First-principles data

We ran HSE06 hybrid DFT on Cu₃In₂O₆ [C2/m, #12] and found that its net moment is 0.0 μB/atom.